a-HfO2 functionalized with OH at 6.7 groups/nm², C atom (bonded to 3 H and C) of intact adsorbed BuOH, coverage 0.84 × 10¹⁴ cm⁻²
functional: HSE06 ΔSCF on r2SCAN+rVV10 geometries
remark: not checked against measurements; one small patch, and a learned potential made the glass
core-level C 1s binding-energy shift (relative to C bonded to 3 H and C in gaseous BuOH): -0.85 eV

amorphous InGaZnO4 generated with a cooling rate of 3 K/ps, O atom (bonded to 2 In, 1 Ga and 1 Zn; 2.36 Å from the defect) at an O vacancy (charge 0; the missing O was bonded to 1 In, 1 Ga and 2 Zn; nearest metals Ga at 1.5 Å, Zn at 1.5 Å, In at 2.2 Å, Zn at 2.5 Å and Zn at 3.6 Å)
functional: LAK on r2SCAN geometries
remark: such values missed their lab check; a learned potential made the glass
C_Q (e²qQ/h) of ¹⁷O: -1.11 MHz

gas-phase reaction Hf(CH3)2Cp2 + cyclo[CH2SiH2CH2SiH2] → Hf(CH2SiH2CH2SiH2CH3)(CH3)Cp2, second reactant: a molecular model of a carbosilane ring of two Si; surface modeled: a low-k organosilicate
functional: transition-state theory with Eckart tunneling on PBE0-D3(BJ)//ωB97X-D3(BJ)
remark: not checked against measurements; another of the model's groups binds in the highest saddle, which may lie too low
log10 k at 100 °C (high-pressure limit, k in cm³ molecule⁻¹ s⁻¹): -38.3
log10 k at 200 °C (high-pressure limit, k in cm³ molecule⁻¹ s⁻¹): -33.9
log10 k at 300 °C (high-pressure limit, k in cm³ molecule⁻¹ s⁻¹): -31.0
log10 k at 400 °C (high-pressure limit, k in cm³ molecule⁻¹ s⁻¹): -29.0

Si, gallium–vacancy pair, charge -1, spin 1, about C3v symmetry, nucleus: Si with 4 Si at 2.36 to 2.37 Å, 3.98 Å from the atom with the most spin, mean of 3 alike
functional: PBEsol on HSE06 geometries
spin density integrated over the atom's Voronoi cell: 0.025 electrons

chlorine transfer from adsorbed Al(N(CH3)2)Cl to the Al-terminated Al3Ti(110) surface leaving adsorbed Al(N(CH3)2)
functional: r2SCAN+rVV10//rev-vdW-DF2
remark: this method puts whole depositions too far uphill
ΔEr (each adsorbed species calculated separately): 0.99 eV

amorphous Al2O3 with 7.2 OH per 100 Å² of surface, reaction O-H* + AlMe3 → O-AlMe2* + CH4 (AlMe3 = trimethylaluminium), supercell area 1.11 nm², p_gas = 10 Pa
functional: transition-state theory on HSE06-D3(BJ)//r2SCAN+rVV10
remark: r2SCAN+rVV10 missed its lab check on sticking probabilities; a lower path may exist; one patch of a glass that a learned potential made; the slab has a lower form
log kb (base 10, backward reaction, s⁻¹) at 250 °C: -7.9
log10 γ (γ = reaction probability per collision) at 250 °C: 0.0

gas-phase ligand exchange between SiCl4 and SiH4 to form SiHCl3 and SiH3Cl
functional: ωB97X-D3(BJ)
r_Si–H (new bond in product 1): 1.47 angstrom
Mayer bond order between the newly bonded Si and H atoms in the first product: 0.94
first product's Hirshfeld charge on silicon: 0.35 e
distance between the newly bonded Si and Cl atoms in the second product: 2.05 angstrom
BO_Mayer(Si–Cl) of the new bond in product 2: 1.13
charge on the silicon centre in the second product by Hirshfeld partitioning: 0.34 e

Pt substituting for S in free-standing monolayer 2H-MoS2
functional: dielectric-dependent range-separated hybrid r2SCAN
remark: such values missed their lab check
acceptor ionization energy (0/−): 2.51 eV
(0/−) defect level below the bottom of the conduction band: 0.24 eV
absolute (0/-1) transition level (vacuum level = 0): -4.15 eV

C (Fd-3m), As on C's site next to a vacancy of C, charge 0, spin 1/2, about C2h symmetry, nucleus: C with 4 C at 1.54 to 1.56 Å, 1.54 Å from the atom with the most spin, mean of 4 alike
functional: r2SCAN on HSE06 geometries
remark: in a test radical the isotropic part was over 25% off the all-electron value
A_iso(¹³C): -5.45 MHz
anisotropic ¹³C HFC A_aniso (A∥ = A_iso + 2A_aniso): 0.74 MHz

an extra Al atom in amorphous SiO2 of low density, mean over cells' lowest sites
functional: DD-PBE0 on r2SCAN geometries
remark: not checked against measurements; the glass is a bond-switching model
(+/0) defect level above the top of the valence band: 6.98 eV

amorphous SiO2 with 4.1 OH per 100 Å² of surface, bis(ethylcyclopentadienyl)ruthenium adsorbed on a full inhibitor layer of (diethylamino)trimethylsilane (bound by SiMe3(NEt2) + H* → SiC3H9* + C4H11N; 2.8 per nm²), supercell area 1.45 nm², p_gas = 10 Pa
functional: transition-state theory on r2SCAN+rVV10
remark: not checked against measurements; one patch of a glass that a learned potential made; the slab has a lower form; with estimated vibrations
log10 of the equilibrium site occupancy (fraction of sites) by the intact molecule at 250 °C, neglecting reactions: -9.3

acetone adsorbed on Si0.5Ge0.5(100)-(2×1), with one H on each dimer atom, coverage 0.82 × 10¹⁴ cm⁻², molecular state
functional: r2SCAN+rVV10
remark: one random arrangement of the alloy; at best metastable, as a reacted form is lower in r2SCAN+rVV10
minimum non-bonding separation of adsorbate O from surface Ge: 3.20 angstrom

interstitial Cl in the subsurface of Al-terminated RuAl(100), Cl coverage of 1.4 atoms/nm², most favorable site at most 2.15 Å beneath the surface
functional: BEEF-vdW on rescaled rev-vdW-DF2 geometries
remark: the same calculation in rev-vdW-DF2 missed its lab check on pure metals; a host atom moved far off its site
reaction energy for HCl(g) → Cl(absorbed) + ½ H2(g) (negative if exothermic): 5.11 eV
energy relative to the adsorbed state Cl*: 7.10 eV

dissociative electron attachment to gas-phase CFCl2 yielding CFCl⁻ + Cl
functional: CCSD(T)//ωB97X-D3(BJ)
remark: not checked against measurements
0 K thermochemical limit for the reaction: 1.43 eV

gas-phase reaction Hf(N(CH3)2)3Cp + SiH(NH2)3 → HfH(N(CH3)2)2Cp + Si(NH2)3(N(CH3)2), second reactant: a molecular model of a hydride on nitride; surface modeled: silicon nitride
functional: ωB97M-V//ωB97X-D3(BJ)
remark: not checked against measurements
enthalpy change at 298 K from the separated reactants to the singlet activated complex of step 1 of 2: 18.8 kJ/mol

Ti(CH3CH(CH3)O)3(NH3) adsorbed on N/Ti-terminated TiN(100)
functional: optB88-vdW//rev-vdW-DF2
remark: the same calculation in rev-vdW-DF2 missed its lab check
ΔEf (vs. Ti(s), CH4(g), H2O(g), NH3(g), H2(g)): -0.90 eV